[r2SCAN+rVV10 with HSE06 band edges] GeSiS3 (P21/c), S on Si's site, in the growth that favours it most: formation energy with Fermi level in mid gap = 2.98 eV